Task: estimate the r2SCAN+rVV10 result for an isolated P adatom on the bare RuAl(110) surface (remark: not checked against measurements; the program warned about an electronic state; the slab's magnetism may be an artefact).
Answer: energy of adsorption from the free atom (negative for stable adsorption) -5.557 eV

Task: estimate the rev-vdW-DF2 result for the Co adatom on single-layer 1T-HfSe₂ (remark: the same calculation in r2SCAN+rVV10 missed its lab check on metal adatoms; functionals disagree on its spin).
Answer: energy of adsorption from the free atom (negative for stable adsorption) -3.783 eV

Task: estimate the PBEsol result for one Sn atom adsorbed on Si(111) with each topmost Si atom capped by a single F (remark: the same calculation in r2SCAN+rVV10 missed its lab check on metal adatoms; the adatom is metastable, as it's lower once it enters or rearranges the surface; an idealized termination).
Answer: energy of adsorption from the free atom (negative for stable adsorption) -1.295 eV

Task: estimate the RPBE result for a single Ti atom adsorbed on Cu(111) at a biaxial strain of −1.5% (remark: the same calculation in r2SCAN+rVV10 missed its lab check on metal adatoms).
Answer: energy of adsorption from the free atom (negative for stable adsorption) -2.898 eV

Task: estimate the r2SCAN+rVV10 result for a single N adatom on monolayer 1T-ZrS2 (remark: not checked against measurements; the adatom is metastable, as it's lower once it enters or rearranges the surface).
Answer: energy of adsorption from the free atom (negative for stable adsorption) -1.840 eV

Q: What does rev-vdW-DF2 give for an isolated Bi adatom on the bare InP(110) surface (remark: the same calculation in r2SCAN+rVV10 missed its lab check on metal adatoms)?
A: The energy of adsorption from the free atom (negative for stable adsorption) is -2.112 eV.

Task: estimate the PBEsol result for Ag/Al(111) (single adatom, 3% biaxial tensile strain) (remark: the same calculation in r2SCAN+rVV10 missed its lab check on metal adatoms).
Answer: energy of adsorption from the free atom (negative for stable adsorption) -2.596 eV

Task: estimate the rev-vdW-DF2 result for an adsorbed Pb monomer on graphene (remark: the same calculation in r2SCAN+rVV10 missed its lab check on metal adatoms).
Answer: energy of adsorption from the free atom (negative for stable adsorption) -0.493 eV